Compound & Symmetry & Method & net spin moment [μ_B/atom] \\
\hline
LiInSe2 & R-3m & r2SCAN+rVV10 & 0.00 \\